Compound & Theory & Concentration coefficient of the stacking fault energy (SFE) [mJ/m² per at.%] & SFE of the pure metal [mJ/m²] & Volume change per solute atom [Å^3] \\
\hline
Ga-doped Cu & DFT-r2SCAN & -5.13 & 51.1 & 2.93 \\